B3LYP-D4/C-PCM with no outer waters run on [Co(SO4)(H2O)5] in aqueous solution, octahedral, quartet, ligand bound by 1 sulfuryl O; ligand, in any protonation state: sulfate finished: highest harmonic frequency = 3828 cm-1
B3LYP-D4/C-PCM with no outer waters run on aqueous-phase [Co(C2H4NO2)(H2O)4]+, octahedral, quartet, ligand bound by 1 amine N and 1 carboxyl O; ligand, in any protonation state: glycinate finished: highest harmonic frequency = 3830 cm-1